First-principles data

[rev-vdW-DF2] CoCp adsorbed on Co/Si-terminated CoSi(100) precovered with 13.7 Si per nm², 1.17 nm² cell: shortest bond from adsorbate Co to surface Si = 2.28 Å, longest Co-C bond length within the adsorbate = 2.11 Å, longest C-C bond length within the adsorbate = 1.43 Å